orthorhombic O4PTl in Cmcm / r2SCAN+rVV10 / formation energy: -1.8 eV/atom
monoclinic AuCuIn4Mn4Rh6 in P2_1 / DFT (r2SCAN) / volume: 16 Å³/atom